Computed values

A Si dangling bond (backed by two Si and one Ge, a model of the Pb1 centre) near the interface of SiO<sub>2</sub> on Si<sub>0.75</sub>Ge<sub>0.25</sub>(001) strained to the silicon lattice (1.0 Å into the Si0.75Ge0.25 from interface 1, total charge 0, reaction: Si-H + NH3 → Si-NH2 + H2) was studied in HSE06 + transition-state theory with a kT/h prefactor (remark: one path at one site in one model; the bonds that change differ from those named; an end point may not be fully relaxed; not checked against measurements), where its log10 k<sub>r</sub> (s⁻¹, ZPE-corrected, T = 125 °C) equals -10.2 and its log10 k<sub>r</sub> (s⁻¹, ZPE-corrected, T = 400 °C) equals -0.5. an interface-adjacent O vacancy in the Al<sub>2</sub>O<sub>3</sub>/In<sub>0.5</sub>Ga<sub>0.5</sub>As(001) heterostructure with a cation-terminated In<sub>0.5</sub>Ga<sub>0.5</sub>As surface (5.8 Å into the amorphous Al2O3 from interface 1, the upper cation-terminated (001) face of In0.5Ga0.5As against Al2O3, total charge 0, reaction: the O vacancy + H2 → 2 H on its cations) was studied in RPBE + transition-state theory with a kT/h prefactor (remark: one path at one site in one model; the H2 is bound to the site; not checked against measurements), where its log10 k<sub>r</sub> (s⁻¹, ZPE-corrected, T = 125 °C) equals -7.6 and its log10 k<sub>r</sub> (s⁻¹, ZPE-corrected, T = 400 °C) equals 1.0. Within r2SCAN + transition-state theory with a kT/h prefactor, near-interface O vacancy in Al<sub>2</sub>SiO<sub>5</sub>/GaN(0001) (0.8 Å into the amorphous Al2SiO5 from interface 1, the Ga face, (0001), of GaN against Al2SiO5, total charge +2, reaction: H in the O vacancy + H on a nearby anion → the vacancy + H2) (remark: one path at one site in one model; not checked against measurements) is found to have a log10 k<sub>r</sub> (s⁻¹, ZPE-corrected, T = 125 °C) of 9.4 and a log10 k<sub>r</sub> (s⁻¹, ZPE-corrected, T = 400 °C) of 11.1. the oxygen vacancy (V_O) close to the interface of SnO(001) with amorphous Al<sub>2</sub>O<sub>3</sub> (2.7 Å into the amorphous Al2O3 from interface 1, total charge 0, reaction: the O vacancy + H2 → 2 H on its cations) was studied in RPBE + transition-state theory with a kT/h prefactor (remark: one path at one site in one model; the products have a lower arrangement; not checked against measurements), where its log10 k<sub>r</sub> (s⁻¹, ZPE-corrected, T = 125 °C) equals -3.1 and its log10 k<sub>r</sub> (s⁻¹, ZPE-corrected, T = 400 °C) equals 3.7. a near-interface Ge dangling-bond defect backed by one Ge and two Si at SiO<sub>2</sub> on relaxed Si<sub>0.5</sub>Ge<sub>0.5</sub>(001) (0.5 Å into the Si0.5Ge0.5 from interface 2, total charge 0, reaction: Ge-H + HF → Ge-F + H2) was studied in HISS + transition-state theory with a kT/h prefactor (remark: one path at one site in one model; the products have a lower arrangement; not checked against measurements), where its log10 k<sub>r</sub> (s⁻¹, ZPE-corrected, T = 125 °C) equals -1.8 and its log10 k<sub>r</sub> (s⁻¹, ZPE-corrected, T = 400 °C) equals 4.4. Within r2SCAN + transition-state theory with a kT/h prefactor, near-interface O vacancy in HfO<sub>2</sub>/GaN(0001) (0.8 Å into the amorphous HfO2 from interface 1, the Ga face, (0001), of GaN against HfO2, total charge +1, reaction: H in the O vacancy → the vacancy + H on a nearby anion) (remark: one path at one site in one model; the products have a lower arrangement; not checked against measurements) is found to have a log10 k<sub>r</sub> (s⁻¹, ZPE-corrected, T = 125 °C) of 7.4 and a log10 k<sub>r</sub> (s⁻¹, ZPE-corrected, T = 400 °C) of 9.9. Within HISS + transition-state theory with a kT/h prefactor, a Si dangling bond bonded to two O atoms and one Si atom near the interface between SiO<sub>2</sub> and Si(111) (1.4 Å into the amorphous SiO2 from interface 1, total charge +1, reaction: Si-H + H in a bond of the channel → bare Si + H2) (remark: one path at one site in one model; the same calculation in HSE06 missed its lab check) is found to have a log10 k<sub>r</sub> (s⁻¹, ZPE-corrected, T = 125 °C) of -1.5 and a log10 k<sub>r</sub> (s⁻¹, ZPE-corrected, T = 400 °C) of 4.6.